DFT results

r2SCAN+rVV10 run on Ag2MgGeSe4 [I-4] finished: absolute value of eQV_zz/h at the germanium nucleus = 0.377 MHz, highest ν_NQR(Ge) = 0.063 MHz, electric field gradient V_zz at Se = 31.0 ×10²¹ V/m², electric field gradient asymmetry η at the selenium nucleus = 0.07
r2SCAN+rVV10 shifted to the HSE06 gap run on FrAs4O6I [P6/mmm] finished: long-wavelength limit of the optical refractive index n_∞ = 2.03, high-frequency relative permittivity = 4.12, optical constant n at 589 nm = 2.10, Δn (long-wavelength limit) = 0.145, 589 nm birefringence = 0.168, ν_d = 21
r²SCAN run on Hf4In2CN [P-3m1] finished: shortest Hf–N distance = 2.25 Å, shortest Hf–C distance = 2.26 Å, shortest Hf–In distance = 3.09 Å
r2SCAN shifted to the HSE06 gap run on NZP-type RbTi2(PO4)3 finished: absorption threshold for vertical transitions at α = 1 μm⁻¹ = 4.56 eV, theoretical blueshift of the absorption onset from the bandgap = 0.11 eV, absorption threshold for vertical transitions at α = 10 μm⁻¹ = 4.67 eV, optical absorption coefficient for vertical transitions at a wavelength of 589 nm = 0.00 per μm, photovoltaic efficiency limit of a 0.5 μm film from direct optical transitions = 0.0 %
r²SCAN run on Pd2AgAs [Cmcm] finished: shear modulus μ = 27.3 GPa, modulus of elasticity = 76.3 GPa, Poisson's ratio (μ) = 0.40, volumetric mass density = 10.1 g/cm3, bulk modulus B = 119 GPa, universal anisotropy factor A_U = 3.0
r2SCAN+rVV10 run on FrRbSb3 [Fmmm] finished: energy above the convex hull = 24 meV/atom, volumetric mass density = 4.92 g/cm3, ΔH_f (incl. SOC) = -0.457 eV/atom
r²SCAN run on TiNbAl [P63/mmc] finished: shortest Ti–Al distance = 2.66 Å, NN Nb–Nb separation = 2.72 Å
r²SCAN run on MnPd4Zn5 [P4/mmm] finished: largest magnetic moment from the spin density integrated over an atomic sphere = 3.90 μB
r2SCAN+rVV10 run on SeBr2Cl3F6 [C2/m] finished: ratio of absorption cross-section to particle volume for a small sphere suspended in water at wavelengths of 400 to 700 nm = 25 μm²/μm³, ratio of absorption cross-section to particle volume for a small sphere suspended in water at wavelengths of 700 to 1350 nm = 5.8 μm²/μm³
r²SCAN run on CaRh3Sn2 [P6/mmm], 119Sn Mössbauer spectroscopy finished: Sn isomer shift δ (vs. CaSnO3 or SnO2) = 1.63 mm/s, electric quadrupole splitting at the tin nucleus = 1.36 mm/s, electric field gradient V_zz at Sn = -16.4 ×10²¹ V/m², electric field gradient asymmetry η at the tin nucleus = 0.00
r²SCAN run on BaPt4Zn9 [I4/mcm] finished: ratio of absorption cross-section to particle volume for a small sphere suspended in water at wavelengths of 400 to 700 nm = 23 μm²/μm³, ratio of absorption cross-section to particle volume for a small sphere suspended in water at wavelengths of 700 to 1350 nm = 3.6 μm²/μm³
r²SCAN run on Ca6MgAl [I4/mmm] finished: electric field gradient V_zz at Mg = -0.43 ×10²¹ V/m², electric field gradient asymmetry η at the magnesium nucleus = 0.00, absolute value of eQV_zz/h at the magnesium nucleus = 2.05 MHz, highest ν_NQR(Mg) = 0.614 MHz, electric field gradient V_zz at Al = 0.44 ×10²¹ V/m², electric field gradient asymmetry η at the aluminum nucleus = 0.00
r²SCAN run on KNaBe2F6 [C2/c] finished: stiffness coefficient c11 = 72.8 GPa, stiffness coefficient c12 = 34.7 GPa, stiffness coefficient c13 = 22.9 GPa, stiffness coefficient c22 = 66.5 GPa, stiffness coefficient c23 = 24.9 GPa, stiffness coefficient c33 = 103 GPa
r2SCAN+rVV10 run on TlCuUTe3 [Cmcm] finished: size of the spin moment per uranium atom with spin-orbit interaction included = 2.04 μB, spin contribution to the total magnetic moment with SOC = 1.92 μB per formula unit
r²SCAN run on Pd9Zn2Sb [P4/mmm] finished: electric field gradient V_zz at Zn = 0.21 ×10²¹ V/m², electric field gradient asymmetry η at the zinc nucleus = 0.00, absolute value of eQV_zz/h at the zinc nucleus = 0.633 MHz, highest ν_NQR(Zn) = 0.190 MHz, electric field gradient V_zz at Sb = 1.21 ×10²¹ V/m², electric field gradient asymmetry η at the antimony nucleus = 0.00
r²SCAN run on Er2Mg3Ru [P4/mmm] finished: unscreened Drude plasma energy = 4.91 eV, position of the lowest plasmon resonance = 12.39 eV, plasmonic quality factor −ε_1/ε_2 at 633 nm = 0.58, solar-weighted absorptance of an optically thick sample = 33 %, T_vis of a 10 nm film = 23 %, width of the hyperbolic region = 0.00 eV